First-principles data

| Crystal | Space group | System | Functional | Remark | Result |
|---|---|---|---|---|---|
| Ti4Si3Ge | Pmmm | - | SCAN | - | density of states within about 0.4 eV of the Fermi energy 0.549 states/eV per atom |
| cubic SrCa₃ | Pm3̄m | - | DFT (LDA) | - | density of states within about 0.4 eV of the Fermi energy 1.124 states/eV per atom; modulus of rigidity (Hill average) 7.81 GPa; E_Hill 21.01 GPa; ΔE_mix vs. Fm3̄m Sr and Fm3̄m Ca 8.571 meV atom⁻¹; Poisson's ratio (Hill) 0.344; longitudinal sound velocity vl (polycrystalline) 3.894 km s⁻¹ |
| orthorhombic Ti₄CN₃ | Pmmm | Cl on the N site (Cl_N) (site 2 of 2), Cl doping level: 16.7% | LAK | - | density of states within about 0.4 eV of the Fermi energy 0.399 states/eV per atom |
| monoclinic W₃MoSi₈ | P2/m | neutral W on the Si site (W_Si) (site 3 of 4), supercell of 24 atoms | rev-vdW-DF2 | - | density of states within about 0.4 eV of the Fermi energy 0.330 states/eV per atom |
| cubic Mn | Fm3̄m | - | DFT-PBEsol | - | density of states within about 0.4 eV of the Fermi energy 1.424 states/eV per atom |
| Ti5Ge3 | P63/mcm | neutral Ti vacancy (8-fold site), 32-atom cell | MS2 | - | density of states within about 0.4 eV of the Fermi energy 0.701 states/eV per atom |
| TiPtSe2Te2 | Pm | neutral Ti vacancy, 24-atom cell | rev-vdW-DF2 | - | density of states within about 0.4 eV of the Fermi energy 0.377 states/eV per atom |
| hexagonal Sc₃In | P6₃/mmc | neutral H interstitial defect (Hᵢ), supercell of 24 atoms | DFT-PBE | doubtful | density of states within about 0.4 eV of the Fermi energy 1.370 states/eV per atom |
| cubic HfFe₂ | Fd3̄m | Zr on the Hf site (Zr_Hf), Zr doping level: 12.5% | DFT (LDA) | - | density of states within about 0.4 eV of the Fermi energy 1.246 states/eV per atom; electron spin polarization in an energy window around EF -13.39 %; net spin magnetic moment per cell 14.63 Bohr magnetons; highest spin moment of any atom 1.051 Bohr magnetons |
| monoclinic NbW₂Mo | P2/m | Hf on the Nb site (Hf_Nb), +1% biaxial strain in the (001) plane (indexed on the ordered cell), 25% Hf doping | DFT (LDA) | - | density of states within about 0.4 eV of the Fermi energy 0.489 states/eV per atom |
| orthorhombic TiNb₂MoSi₈ | C222 | Ge on the Si site (Ge_Si) (next to 1 Mo, 3 Nb, 9 Si and 1 Ti), 1/16 substitution | DFT-PBEsol | - | density of states within about 0.4 eV of the Fermi energy 0.383 states/eV per atom |
| orthorhombic Al₂Cu | Immm | B on the Al site (B_Al), 1/18 substitution | DFT (LDA) | - | density of states within about 0.4 eV of the Fermi energy 0.313 states/eV per atom |
| tetragonal rutile VO₂ | - | W on the vanadium site (W_V), 1/8 substitution | DFT-r2SCAN | - | density of states within about 0.4 eV of the Fermi energy 0.348 states/eV per atom; electron spin polarization in an energy window around EF 99.39 %; net spin magnetic moment per cell 9.001 Bohr magnetons; highest spin moment of any atom 1.451 Bohr magnetons |
| orthorhombic Si₂CGe | Pmn2₁ | - | AM05 | - | density of states within about 0.4 eV of the Fermi energy 0.134 states/eV per atom |
| orthorhombic TaNb₄N₅ | Amm2 | - | DFT (LDA) | - | density of states within about 0.4 eV of the Fermi energy 0.121 states/eV per atom |
| Si4Ge2CSn | P3m1 | - | GFN1-xTB (tight binding) | - | density of states within about 0.4 eV of the Fermi energy 0.263 states/eV per atom |